Calculated properties

## Ni5GaP (P4/mmm), -0.8% biaxial strain in the (100) plane
DFT (LDA) results
density of states within about 0.2 eV of the Fermi energy: 0.171 states/eV per atom
E_strain: 1.532 meV per atom
average of the two in-plane principal stresses (tension taken as positive): -2.877 GPa

## Ta2HfSiC3 (R3m)
OFR2 results
density of states within about 0.2 eV of the Fermi energy: 0.359 states/eV per atom

## MoTa4 (I4/m)
optB86b-vdW results
density of states within about 0.2 eV of the Fermi energy: 1.064 states/eV per atom

## Pd3InSn2 (P6/mmm)
DFT-PBEsol results
density of states within about 0.2 eV of the Fermi energy: 0.275 states/eV per atom
shear modulus (VRH average): 45.44 GPa
Young's modulus (Voigt–Reuss–Hill average): 121.0 GPa
C11: 182.5 GPa
C12: 94.29 GPa
C13: 77.10 GPa

## Pt2Ta3 (I4/mmm)
DFT (r2SCAN) results
density of states within about 0.2 eV of the Fermi energy: 0.680 states/eV per atom

## Mn2HfAs2 (I4/mmm), lattice parameters set to HfMn2P2 values
DFT (LDA) results
density of states within about 0.2 eV of the Fermi energy: 0.692 states/eV per atom

## Fe7Mn (Fm-3m)
DFT-PBEsol results
remark: doubtful
density of states within about 0.2 eV of the Fermi energy: 1.148 states/eV per atom
spin polarization near EF: -24.95 %
shear modulus (VRH average): 139.0 GPa
Young's modulus (Voigt–Reuss–Hill average): 347.9 GPa
C11: 321.8 GPa
C12: 188.7 GPa

## PrRbTe2 (R-3m)
DFT-PBEsol results
density of states within about 0.2 eV of the Fermi energy: 2.249 states/eV per atom
mean Fermi speed: 0.432 10⁵ m/s
spin polarization near EF: 100 %
max. atomic spin moment ms: 1.978 μ_B